First-principles data

ScAl7N8 (space group Cm, monoclinic), P interstitial (P_{i}), an ordered alloy | r²SCAN with HSE06 band edges (remark: a lower state may be missing; the guest may have taken a host atom's site; not converged with the cell's size; a charge may not be stable; the host's gap may be too narrow) | transition level (3-/-) below E_c 0.16 eV
bare InAs(110), surface As atom (bonded to 3 In, and to Zn of the adsorbate; 0.3 Å below the adsorbate-free surface's top heavy atom) beside the adsorbed product of the step ZnEt2 → ZnEt* + Et*, coverage 0.64 per nm² | HSE06 ΔSCF on r²SCAN+rVV10 geometries (remark: its lab check passed, but had no case like this; the product may have lower forms) | As 3d5/2 chemical shift referenced to the substrate's own As 3d5/2 line 0.12 eV
C-type Dy2O3, Mo interstitial (Mo_{i}), in the growth that favours it most, with chemical potentials relative to the elements of 0 eV for Mo | r²SCAN with HSE06 band edges (remark: a lower state may be missing; the guest's 4f shell is frozen; not checked against measurements) | formation energy at the VBM for charge state +1 0.90 eV
pristine Cu(100), N atom (in N2; bonded to N, and to Cu of the surface) of reacted N2O (split into N2 (on Cu) and O (on Cu)), coverage 0.99 per nm² | r²SCAN ΔSCF on r²SCAN+rVV10 geometries (remark: not checked against measurements; other products may be lower) | N 1s XPS BE shift (ref. N bonded to N in N2O gas, adsorbate-free surface WF added) -3.28 eV | initial-state component of the N 1s binding-energy shift with respect to N bonded to one other N in the free N2O molecule (vacuum-referenced by adding the adsorbate-free surface's work function) 1.34 eV | screening contribution to the N 1s binding energy shift vs. N bonded to N in gaseous N2O (adsorbate-free surface work function added) -4.62 eV
decomposition of surface-bound RhF6 to surface-bound RhF5 and F on Rh(111) with 5.0 coadsorbed C2H5 per nm², 1.01 nm² cell | harmonic transition-state theory on rev-vdW-DF2 (remark: this method missed its lab check on clean surfaces' barriers; any barrier to entering the layer is left out; may be too fast, as any rise to the separated fragments isn't counted) | log10 of the probability of reaction per impinging gas molecule at 300 °C, provided the layer does not block it 0.0
α-Al2O3 (space group R-3c, rhombohedral), Os substituting for Al (OsAl), charge 0, spin 1/2, about C3 symmetry | PBEsol on HSE06 geometries | sum of Al atomic spin populations 0.02 electrons | sum of O atomic spin populations 0.25 electrons | sum of Os atomic spin populations 0.73 electrons
added Ag atom in a-HfSiO4, charge +1, mean over cells' lowest sites | r²SCAN (remark: this method missed its lab check; a learned potential made the glass) | distance between Ag and the closest atom 2.37 angstrom
rock-salt GaN co-doped with 25 at.% Zn and 8.33 at.% W (cation basis), stress-free, one quasi-random Ga32Zn12W4N48 cell | r²SCAN (remark: the same calculation in r2SCAN+rVV10 missed its lab check) | relative energy (wurtzite phase = 0) 663.6 meV per formula unit